| Formula | Case | Theory | Remark | Result |
|---|---|---|---|---|
| PdCoO$_2$/BeTe(001) interface | - | r2SCAN with HSE06 band edges | this method failed a lab check: a barrier's change between two contacts on one III–V crystal; this method failed a lab check: a barrier's change between two nitrides or other such compounds on Si or Ge | electron Schottky barrier 2.15 eV; hole Schottky barrier 0.26 eV |
| ML TiS$_3$ contacted by PtTe$_2$ | - | r2SCAN+rVV10 with HSE06 band edges | this method failed a lab check: a barrier's change between two contacts, against spectra | electron Schottky barrier 0.295 eV; hole Schottky barrier 0.82 eV |
| As-for-Ge/Si substitution at the NiSi$_{0.5}$Ge$_{0.5}$(10-1)/Si$_{0.5}$Ge$_{0.5}$(111) heterointerface | 1.88 × 10¹⁴ atoms per square centimeter | HSE06 hybrid DFT | an idealized interface; the same calculation in r2SCAN failed its lab check | electron SBH 0.54 eV; Φ$_{Bp}$ 0.38 eV |
| CaGe/Ge(100) interface | - | r2SCAN with HSE06 band edges | - | electron Schottky barrier 0.47 eV; hole Schottky barrier 0.18 eV |
| amorphous HfSiO4 on 4H-SiC | - | r2SCAN with hybrid band edges | a learned potential made the glass; this method failed a lab check: barrier for electrons | electron injection barrier 1.561 eV |
| Fe(110) [Im-3m] on an AgAlTe$_2$(110) [I-42d] substrate | - | r2SCAN+rVV10 with HSE06 band edges | this method failed a lab check: a barrier's change between two metals on one substrate | electron Schottky barrier 0.81 eV; hole Schottky barrier 1.15 eV |
| Y$_3$Si$_5$/Si(110) interface, with Pt segregated at the interface | - | r2SCAN with HSE06 band edges | this method failed its lab check | electron Schottky barrier 0.52 eV; hole Schottky barrier 0.60 eV |
| MgAg on 3C-SiC(001) | - | r2SCAN with HSE06 band edges | this method failed its lab check | electron Schottky barrier 0.60 eV; hole Schottky barrier 1.62 eV |
| NbCrN/InP(100) interface | - | r2SCAN with HSE06 band edges | this method failed its lab check | electron Schottky barrier 0.27 eV; hole Schottky barrier 1.06 eV |
| Sr$_2$Nb$_5$O$_9$(001) [P4/mmm] on a ZnS(110) [F-43m] substrate | - | r2SCAN+rVV10 with HSE06 band edges | this method failed a lab check: a barrier's change between two metals on one substrate | electron Schottky barrier 0.03 eV; hole Schottky barrier 3.37 eV |
| Pa-3 PdAs2(111) on R-3m SnSb2Te4(0001) | - | r2SCAN+rVV10 with HSE06 band edges | this method failed a lab check: a barrier's change between two metals on one substrate | electron Schottky barrier -0.14 eV; hole Schottky barrier 0.36 eV |
| Fddd TiSi2(111) on Immm Li2PdO2(001) | - | r2SCAN+rVV10 with HSE06 band edges | this method failed a lab check: a barrier's change between two metals on one substrate | electron Schottky barrier 0.85 eV; hole Schottky barrier 2.40 eV |
| RhSn$_2$/GaN(000-1) interface | - | r2SCAN with HSE06 band edges | this method failed its lab check | electron Schottky barrier 1.97 eV; hole Schottky barrier 1.18 eV |
| PtTe$_2$/c-BN(110) interface | - | r2SCAN with HSE06 band edges | this method failed its lab check | electron Schottky barrier 2.30 eV; hole Schottky barrier 3.48 eV |
| Ta$_2$Ni/Ga$_2$AsSb(001) interface | - | r2SCAN with HSE06 band edges | this method failed its lab check | electron Schottky barrier 0.15 eV; hole Schottky barrier 0.26 eV |
| Pt(001)/SnO2-terminated cubic perovskite-type BaSnO$_3$(001) interface | - | r2SCAN+rVV10 with HSE06 band edges | - | electron Schottky barrier 0.79 eV |
| monolayer SnO on Ru(10-10) | - | r2SCAN+rVV10 with HSE06 band edges | the sheet didn't stay whole; this method failed a lab check: a barrier's change between two contacts, against spectra | electron Schottky barrier 2.243 eV; hole Schottky barrier 1.746 eV |
| Zr$_2$Rh/ZnSe(001) interface | - | r2SCAN with HSE06 band edges | this method failed its lab check | electron Schottky barrier 1.04 eV; hole Schottky barrier 1.25 eV |
| Zr$_5$Te$_4$/SiGe(100) interface | - | r2SCAN with HSE06 band edges | this method failed its lab check | electron Schottky barrier 0.68 eV; hole Schottky barrier 0.36 eV |
| Hf$_5$Si$_3$(10-10) [P6$_3$/mcm] on a RbSmO$_2$(10-14) [R-3m] substrate | - | r2SCAN+rVV10 with HSE06 band edges | this method failed a lab check: a barrier's change between two metals on one substrate; 4f levels left out | electron Schottky barrier 0.83 eV; hole Schottky barrier 4.05 eV |
| C$_{49}$-TiSi$_2$/Si(110) interface, with Sb segregated at the interface | - | r2SCAN with HSE06 band edges | this method failed its lab check | electron Schottky barrier 0.25 eV; hole Schottky barrier 0.87 eV |
| ZrN(100) [Fm-3m] on a Cs$_2$S$_3$(110) [Cmc2$_1$] substrate | - | r2SCAN+rVV10 with HSE06 band edges | this method failed a lab check: a barrier's change between two metals on one substrate | electron Schottky barrier 0.37 eV; hole Schottky barrier 2.05 eV |
| ThN(100) [Fm-3m] on a BaF$_2$(111) [Fm-3m] substrate | - | r2SCAN+rVV10 with HSE06 band edges | this method failed a lab check: a barrier's change between two metals on one substrate | electron Schottky barrier 1.20 eV; hole Schottky barrier 7.64 eV |
| R-3m PtCoO2(0001) on P63/mmc BN(0001) | - | r2SCAN+rVV10 with HSE06 band edges | this method failed a lab check: a barrier's change between two metals on one substrate | electron Schottky barrier 2.41 eV; hole Schottky barrier 3.11 eV |
| amorphous B$_{0.6}$Sc$_{0.4}$O$_{1.5}$ on a GaN substrate | - | r2SCAN with hybrid band edges | a learned potential made the glass; this method failed a lab check: barrier for electrons | electron injection barrier 3.169 eV |
| P42/mnm MoO2(101) on Pbam PbZrO3(011) | - | r2SCAN+rVV10 with HSE06 band edges | this method failed a lab check: a barrier's change between two metals on one substrate | electron Schottky barrier 0.27 eV; hole Schottky barrier 3.27 eV |
| ScCu$_2$Ga/3C-SiC(100) interface | - | r2SCAN with HSE06 band edges | this method failed its lab check | electron Schottky barrier 0.61 eV; hole Schottky barrier 1.61 eV |
| Ti3AlC2 on Si(111) | - | r2SCAN with HSE06 band edges | this method failed its lab check | electron Schottky barrier 0.36 eV; hole Schottky barrier 0.76 eV |
| ZrNi3 on InGaP2(001) | - | r2SCAN with HSE06 band edges | this method failed its lab check | electron Schottky barrier 0.57 eV; hole Schottky barrier 1.16 eV |
| ScCu/AlGaAs$_2$(001) interface | - | r2SCAN with HSE06 band edges | this method failed its lab check | electron Schottky barrier 0.51 eV; hole Schottky barrier 1.23 eV |
| Ni$_2$B/AlGaSb$_2$(001) interface | - | r2SCAN with HSE06 band edges | this method failed its lab check | electron Schottky barrier 0.60 eV; hole Schottky barrier 0.25 eV |
| amorphous Al$_{0.9}$Zn$_{0.1}$O$_{1.45}$ on a 4H-SiC substrate | - | r2SCAN with hybrid band edges | a learned potential made the glass; this method failed a lab check: barrier for electrons | electron injection barrier 0.44 eV |